DFT-HSE06 run on carbon (C) in Fd-3m, hydrogen at an interstitial site, in the lowest form on its migration path (remark: the same calculation in r2SCAN missed its lab check) finished: relaxation volume (charge state -1, electron reservoir at the VBM) = 5.3 Å^3, trace of the relaxation volume tensor for q = -1, EF at the CBM = 4.5 Å^3
DFT-PBEsol run on wurtzite AlN in P63mc, interstitial Ca, in the lowest form on its migration path (remark: not checked against measurements) finished: relaxation volume (charge state +2, electron reservoir at the VBM) = 19.5 Å^3, trace of the relaxation volume tensor for q = +2, EF at the CBM = 32.7 Å^3
RPBE run on B2 nickel monoaluminide, indium-for-aluminum substitution (remark: not checked against measurements) finished: Ω_rel = 8.0 Å^3, strain derivative of the formation energy under tensile biaxial strain in the (001) plane = -51 meV/%, strain coefficient of the formation energy for uniaxial stress along [100], tension positive = -15 meV/%
DFT-r2SCAN run on Al3Ni in Pnma, off-center Cl_Ni finished: Ω_rel (supercell size: 192 sites) = 17.6 Å^3, shortest defect–Al distance = 2.24 Å, Δr(Cl), displacement of the defect atom from the site centre = 0.99 Å
DD-r²SCAN run on beta-gallium oxide, defect pair of a nitrogen-for-oxygen substitution and a titanium-for-gallium substitution, in its lowest form at each charge (remark: not checked against measurements) finished: defect relaxation volume for q = 0 = 2.7 Å^3, biaxial strain coefficient of the formation energy, (001) plane, tensile strain positive, charge state q = 0 = -58 meV/%, ∂E_form/∂ε for [100] uniaxial loading with free lateral relaxation, tensile strain positive, charge 0 = -19 meV/%
DFT-r2SCAN run on HfAl in Cmcm, missing hafnium atom finished: Ω_rel (supercell size: 96 sites) = -3.8 Å^3
DFT-r2SCAN run on Ni2Al3 in P-3m1, nickel-on-aluminum antisite defect, site of multiplicity 1 and symmetry -3m. finished: Ω_rel (supercell size: 135 sites) = -2.7 Å^3, net atomic charge of antisite Ni from Bader analysis = -0.23 e
DFT-r2SCAN run on α-quartz silica, defect pair of a boron-for-silicon substitution and copper at an interstitial site, in its lowest form at each charge (remark: not checked against measurements) finished: relaxation volume (charge state +1, electron reservoir at the VBM) = -8.4 Å^3, trace of the relaxation volume tensor for q = +1, EF at the CBM = 6.5 Å^3
DFT-r2SCAN run on wurtzite gallium nitride, zinc-for-gallium substitution, in its lowest form at each charge (remark: not checked against measurements) finished: defect relaxation volume for q = 0 = 1.2 Å^3, biaxial strain coefficient of the formation energy, (001) plane, tensile strain positive, charge state q = 0 = 8 meV/%, lowest slope of formation energy vs. tensile strain among defect orientations, uniaxial stress along [100], charge 0 = -34 meV/%, strain sensitivity of the defect formation energy under [100] uniaxial tensile stress, signed maximum over orientations (q = 0) = 21 meV/%
DFT-HSE06 run on zinc-blende indium phosphide in F-43m, oxygen at an interstitial site, in the lowest form on its migration path (remark: the same calculation in r2SCAN missed its lab check) finished: defect relaxation volume for q = 0 = 14.3 Å^3
r²SCAN (VASP) run on InSb in F-43m, As on Sb's site at the intrinsic stacking fault on (111), charge 0 finished: relaxation volume at a bulk-like site far from the fault plane = -14.8 Å^3
DFT-r2SCAN run on rhodium aluminide (RhAl) in Pm-3m, off-center H_Al finished: Ω_rel (supercell size: 216 sites) = -4.5 Å^3, shortest defect–Rh distance = 1.74 Å, Δr(H), displacement of the defect atom from the site centre = 1.20 Å, net atomic charge of the H defect atom from Bader analysis = -0.16 e